Calculated properties

At the MACE-MPA-0 (machine-learned potential) level, a (010)-oriented GaCuZr surface in Pnma (slab thickness = 6.2 Å) shows an E_surf of 1.62 J m-2.
According to N12, a (110)-oriented SnRh4Sc5 surface in P4/mmm (slab thickness = 8.9 Å) (remark: doubtful: it includes the strain energy of another functional's geometry) has an E_surf of 1.61 J m-2.
At the PET-MAD-S 1.6 (machine-learned potential) level, a (001)-oriented AuZr8 surface in I4/mmm (slab thickness = 8.4 Å) shows an E_surf of 1.68 J m-2.
At the DFT (PBEsol) level, the (11-20) surface of CsGaBiH in P3m1 (6.8 Å film) shows an E_surf of 0.34 J m-2.
According to PET-MAD-S 1.6 (machine-learned potential), a (0001)-oriented SnCa3 surface in P6_3/mmc (slab thickness = 5.6 Å) has an E_surf of 0.70 J m-2.
According to N12-SX, a (10-10)-oriented hexagonal YH3O3 surface (slab thickness = 10.8 Å) (remark: doubtful: it includes the strain energy of another functional's geometry) has an E_surf of 0.24 J m-2.
At the r2SCAN meta-GGA level, a (0001)-oriented Pt3RhSb8 surface in R-3 (slab thickness = 11.1 Å) shows an E_surf of 1.07 J m-2.
According to r2SCAN meta-GGA, a (100)-oriented CoIr2 surface in C2/m (slab thickness = 9.3 Å) has an E_surf of 2.95 J m-2.